α-cristobalite SiO2(101) with a single-silanol surface concentration of 4.9 × 10¹⁴ cm⁻², reaction O-SiH3* + MeNH2 → O-SiH2(NHMe)* + H2 (co-reactant's ligand exchange; following O-H* + SiH3(NiPr2) → O-SiH3* + HNiPr2; the grafted Si is bonded to one O of the surface), calculated in a cell of 1.63 square nanometers by transition-state theory on HSE06-D3(BJ)//r²SCAN+rVV10 with a CCSD(T) cluster correction (remark: r2SCAN+rVV10 missed its lab check on barriers; a higher saddle may lie on the way) => log10 k for the surface reaction of the adsorbed reactant (k in s⁻¹, 300 °C) -2.7, log10 k for the surface reaction of the adsorbed reactant (k in s⁻¹, 400 °C) -0.8
unpassivated, adsorbate-free Si(001) surface, 2×1, reaction SiH2Cl2(g) → SiHCl2* + H* (dissociative adsorption) at neighbouring atoms of two dimers in one row (bare Si and bare Si), cell cross-section 2.36 nm² parallel to the surface by transition-state theory on HSE06-D3(BJ)//r²SCAN+rVV10 (remark: r2SCAN+rVV10 missed its lab check on barriers; the path was followed in a higher electronic state) => log10 k (s⁻¹) for barrier crossing from the adsorbed state, 800 °C 9.8, log10 k (s⁻¹) for barrier crossing from the adsorbed state, 1000 °C 10.1
otherwise clean Ge(001)-2×1, reaction Cl* + H* → HCl(g) (recombinative desorption) at facing atoms of two dimer rows (Ge-Cl and Ge-H), 2.56 nm² cell by transition-state theory on rev-vdW-DF2//r²SCAN+rVV10 (remark: r2SCAN+rVV10 missed its lab check on barriers; the products lie above the transition state) => log10(k/s⁻¹) at 300 °C 4.2, log10(k/s⁻¹) at 400 °C 5.6, log10(k/s⁻¹) at 500 °C 6.6